{"formula": "WO2Se", "sg": "P4/mmm", "xc": "PET-OMat-S (machine-learned potential)", "incompressibility [GPa]": 150}
{"formula": "CSi2O6", "sg": "C2", "xc": "SevenNet-l3i5 (machine-learned potential)", "incompressibility [GPa]": 72}
{"formula": "fcc Pt", "xc": "PBE", "incompressibility [GPa]": 253, "experiment": "bulk modulus 275.3 GPa"}
{"formula": "Y2CN", "sg": "R-3m", "xc": "PBE", "incompressibility [GPa]": 138}
{"formula": "Fe2Co3Ag3", "sg": "Pmmm", "xc": "EAM (force field)", "incompressibility [GPa]": 140}
{"formula": "Cu6S5Te", "sg": "P3m1", "xc": "PET-OMat-S (machine-learned potential)", "incompressibility [GPa]": 76}
{"formula": "cubic perovskite PbMoO3", "sg": "Pm-3m", "xc": "SevenNet-l3i5 (machine-learned potential)", "incompressibility [GPa]": 157}
{"formula": "HfTiSe4", "sg": "P-3m1", "xc": "PBE+D3(BJ)", "incompressibility [GPa]": 39}
{"formula": "ScAlO3", "sg": "R3c", "xc": "SevenNet-0+D3(BJ) (machine-learned potential)", "incompressibility [GPa]": 192, "experiment": "ScAlO3 (GdFeO3-type perovskite, Pnma): bulk modulus 218 GPa (isothermal, from high-pressure compression)"}
{"formula": "GeSi3C3Sn", "sg": "P3m1", "xc": "GFN1-xTB (tight binding)", "incompressibility [GPa]": 141}
{"formula": "Ba2Si", "sg": "Fm-3m", "xc": "BLYP+D3(BJ)", "incompressibility [GPa]": 25}
{"formula": "CrH2", "sg": "Fm-3m", "xc": "r2SCAN", "remark": "not the ground state; doubtful", "incompressibility [GPa]": 87}
{"formula": "Ba2AlTaO6", "sg": "P4/mmm", "xc": "PBEsol", "incompressibility [GPa]": 173}
{"formula": "W2Mo2GeSi7", "sg": "Pm", "xc": "MACE-MPA-0 (machine-learned potential)", "incompressibility [GPa]": 265}
{"formula": "In2GaP2As", "sg": "P3m1", "xc": "PBEsol", "incompressibility [GPa]": 67}
{"formula": "L12 HfAl3", "xc": "PBEsol", "incompressibility [GPa]": 111}